Calculated properties

## ZrTiSe$_{3}$Te in P3m1, #156
HISS results
theoretical E$_{g}$: 0.00 eV

## sodium copper vanadium selenide NaCu$_{2}$VSe$_{4}$ in P-42m, #111
DFT-PBEsol results
remark: doubtful
harmonic mean of the directional hole effective masses: 0.654 mₑ

## Al$_{4}$S$_{4}$TeSe in Imm2, #44
HISS results
theoretical E$_{g}$^dir: 4.031 eV

## Pd$_{3}$Cu$_{2}$Ag intermetallic in P-3m1, #164
DFT-HSE06 results
electronic DOS in a window of about ±0.4 eV centered on the Fermi energy: 0.333 states/eV per atom
shear modulus (VRH average): 39.67 GPa
E$_{VRH}$: 108.6 GPa
frequency of the highest optical mode at Γ in the computed cell: 220.8 1/cm
energy relative to the composition-weighted average of PdCu and PdAg in their Pm-3m forms: 32.99 meV/atom
Poisson's ratio ν$_{H}$ in the Hill approximation: 0.369

## HfZr3Ga4 in Cm
DFT-PBEsol results
average volume per atom: 18.6 Å^3/atom

## calcium thallium tin selenide CaTl$_{2}$SnSe$_{4}$ in I-42m, #121
DFT-r2SCAN results
theoretical E$_{g}$: 1.20 eV

## KClF6 in R-3
r²SCAN+D4 results
total (electronic + ionic) dielectric constant: 10.6

## MoCo$_{2}$ intermetallic in Cmcm, #63
DFT-HSE06 results
lowest optical-branch frequency at the BZ center (negative for an imaginary mode): 120.0 1/cm

## calcium titanium oxide Ca$_{3}$Ti$_{2}$O$_{7}$ in I4/mmm, #139
rigid-ion Morse (force field) results
average volume per atom: 12.0 Å^3/atom

## barium strontium zinc sulfide Ba$_{3}$SrZn$_{2}$S$_{6}$ in Cm, #8
DFT-r2SCAN results
lowest optical-branch frequency at the BZ center (negative for an imaginary mode): -59.40 1/cm
direction-averaged optical dielectric constant: 5.145
static refractive index n(0) averaged over directions: 2.268

## Y6Co4NiPd in I4/mmm
HISS results
net magnetization: 0.21 Bohr magnetons per atom

## Nb8Ag in I4/mmm, +0.5% biaxial strain in the (001) plane
DFT-HSE06 results
theoretical E$_{g}$: 0.00 eV